HSE06 on r²SCAN geometries gives an O atom (bonded to 3 Ga; 3.73 Å from the defect) at interstitial H (charge +1; as a hydroxyl; nearest metals Ga at 2.5 Å, Zn at 2.5 Å, Zn at 2.8 Å, Ga at 3.0 Å and Zn at 3.3 Å) in a-Ga-Zn-O (cation ratio Ga:Zn = 1:2) (remark: such values missed their lab check; a learned potential made the glass; includes a lasting rearrangement of the glass) a nuclear quadrupole coupling constant C_Q of ¹⁷O of 6.33 MHz.

DFT-r2SCAN predicts that an O atom (bonded to 1 In, 2 Ga and 1 Zn at 1.91 to 2.15 Å) in amorphous InGaZnO_x (In/Ga/Zn molar ratio 2/3/1) (undefected host, quenched structure no. 5) (remark: such values missed their lab check; a learned potential made the glass) has a nuclear quadrupole coupling constant C_Q of ¹⁷O of -2.22 MHz and an asymmetry parameter η of the electric field gradient tensor of 0.61.

HSE06 on r²SCAN geometries predicts that an O atom (bonded to 3 Ga; 3.54 Å from the defect) at an O vacancy (charge 0; the missing O was bonded to 2 Ga and 1 Zn; nearest metals Zn at 1.3 Å, Ga at 1.5 Å, Ga at 2.9 Å, Ga at 3.2 Å and Ga at 3.3 Å) in amorphous In-Ga-Zn oxide (In:Ga:Zn = 1:4:1) (remark: such values missed their lab check; a learned potential made the glass) has a nuclear quadrupole coupling constant C_Q of ¹⁷O of 5.54 MHz.

DFT-r2SCAN gives an O atom (bonded to 2 In and 2 Zn; 3.19 Å from the defect) at an O vacancy (charge 0; the missing O was bonded to 2 In and 1 Zn; nearest metals Zn at 1.7 Å, In at 2.1 Å, In at 2.5 Å, Zn at 2.7 Å and In at 3.0 Å) in a-In-Zn-O (cation ratio In:Zn = 5:1) (remark: such values missed their lab check; a learned potential made the glass; it may ionize in a larger cell) a nuclear quadrupole coupling constant C_Q of ¹⁷O of -3.12 MHz and an asymmetry parameter η of the electric field gradient tensor of 0.56.